Calculated properties

We ran PBEsol on HfSiO4 (Cmmm) and found that its hole effective mass m_h* harmonically averaged over directions is 1.648 m_e.
We ran r2SCAN on trigonal HgMgSe2 (P3m1) and found that its lowest ω_opt(Γ) (< 0 if imaginary) is 34.02 1/cm.